First-principles data

gas-phase protonolysis TS for TaF4I + HI → TaF3I2 + HF, reaction path with 2S+1 = 1 | ωB97X-D3(BJ) | bond-forming H···F distance: 1.25 Å | Mayer bond order (MBO) of the H–F bond being formed: 0.33
oxidative addition reaction [Cu(acac)] + NH3 → [CuH(acac)(NH2)] in the gas phase, acac: acetylacetonate | ωB97M-V//ωB97X-D3(BJ) (remark: this method missed its lab check on activation energies) | activation enthalpy ΔH‡ at 298 K for the triplet pathway from isolated reactants: 256.2 kJ mol⁻¹
aqueous Si-N scission of Si(NH2)(OH)2-NH2 (SiN cluster model) by 2 HF, microsolvated by 3 additional H2O, c(preassociated etchant) = 1 mol/L, associative path | r2SCAN-D4/SMD//B3LYP-D4 (remark: this method missed its lab check) | complexation free energy at 25 °C (reactant complex minus separated reactants): -18.7 kJ mol⁻¹ | ΔG of TS1 for Si-F bond formation at 25 °C with respect to the separate reactants: -3.3 kJ mol⁻¹ | G_rel of the 1st intermediate (adduct, T = 25 °C, referenced to separated reactants): -55.3 kJ mol⁻¹ | ΔG(separated reactants → TS2) at 25 °C with 2 H transfers in TS2: -55.5 kJ mol⁻¹ | ΔG(IM2) relative to isolated reactants (adduct, T = 25 °C): -92.8 kJ mol⁻¹ | relative Gibbs energy of the third transition state (Si-F bond formation, 25 °C, separated reactants = 0): -53.2 kJ mol⁻¹
baddeleyite-type HfO2, pair made of an In atom occupying a Hf lattice site and an interstitial Li atom, most stable geometry for each charge state | HSEsol (remark: not checked against measurements) | (+1/0) charge transition level above the VBM: 0.28 eV | pressure coefficient of ε(+1/0) − E_V: -3 meV/GPa | linear pressure coefficient of E_CBM − ε(+1/0): 14 meV/GPa